1. orthorhombic Sr2HfO4 (space group Pbam), -1.5% (001) biaxial strain: r²SCAN energy relative to the unstrained cell 5.341 meV/atom, mean in-plane stress, positive in tension -3.914 GPa